Calculated properties

Compound, System, Theory, Remark, ΔE_diss(0 K) [eV]
gas-phase dissociation MoCpCl(CO)3⁺ → MoCl(CO)3 + Cp⁺, -, ωB97M-V//ωB97X-D3(BJ), not checked against measurements, 4.43
gas-phase dissociation Ru(PhEt)(dmbd)⁻ → Ru(PhEt)⁻ + dmbd, "PhEt: ethylbenzene, dmbd: 2,3-dimethylbutadiene", ωB97M-V//ωB97X-D3(BJ), not checked against measurements; the ion is at best metastable, 2.62
gas-phase dissociation GeH3Me⁺ (in loosely held pieces) → GeH2Me⁺ + H, -, ωB97M-V//ωB97X-D3(BJ), not checked against measurements, 1.18
the gas-phase dissociation GeF(NH2)3⁺ → Ge(NH2)3 + F⁺, -, ωB97M-V//ωB97X-D3(BJ), not checked against measurements, 13.85
gas-phase dissociation InMe(SiMe3)⁻ → In(SiMe3)⁻ + CH3, -, ωB97M-V//ωB97X-D3(BJ), not checked against measurements, 2.18
gas-phase dissociation SbEtCl2⁺ → SbCl2 + C2H5⁺, -, ωB97M-V//ωB97X-D3(BJ), not checked against measurements, 1.33
unimolecular decomposition MoCl(CO)4⁻ → CO + MoCl(CO)3⁻ in vacuum, -, ωB97M-V//ωB97X-D3(BJ), not checked against measurements, 0.97
neutral loss of Br from rearranged gaseous NiBr2⁺ yielding the fragment ion NiBr⁺, -, ωB97M-V//ωB97X-D3(BJ), not checked against measurements; a ground state's spin is unsure; spin-contaminated, 1.46
bond cleavage in gaseous SbHBr⁻ yielding SbBr⁻ and a neutral H atom, -, ωB97M-V//ωB97X-D3(BJ), not checked against measurements, 2.60
gas-phase dissociation BuPO3H2⁻ → CH3CH2CH2CH2PO2OH⁻ + H, parent molecule: butylphosphonic acid, ωB97M-V//ωB97X-D3(BJ), not checked against measurements; more diffuse functions might bind the anion more; the ion is at best metastable, 0.44
gas-phase dissociation SiPhF3⁺ → SiF3 + Ph⁺, -, ωB97M-V//ωB97X-D3(BJ), not checked against measurements, 3.41
reaction Mo(C2H4)(CO)⁺(g) → Mo(CO)(g) + C2H4⁺(g), -, ωB97M-V//ωB97X-D3(BJ), not checked against measurements; a ground state's spin is unsure, 5.50
fragmentation of gaseous PdOCl⁺ to PdCl⁺ and a neutral O atom, -, ωB97M-V//ωB97X-D3(BJ), "not checked against measurements; unsure, as CCSD(T) disagrees; spin-contaminated", 1.39
the gas-phase dissociation TaMeCl3⁻ → TaMeCl2⁻ + Cl, -, ωB97M-V//ωB97X-D3(BJ), not checked against measurements; a ground state's spin is unsure, 4.97
gas-phase dissociation RuMeCl⁻ → RuCl⁻ + CH3, -, ωB97M-V//ωB97X-D3(BJ), not checked against measurements, 3.02
gas-phase dissociation AlH(AsH3)⁻ (rearranged) → AlH⁻ + AsH3, -, ωB97M-V//ωB97X-D3(BJ), not checked against measurements, 2.10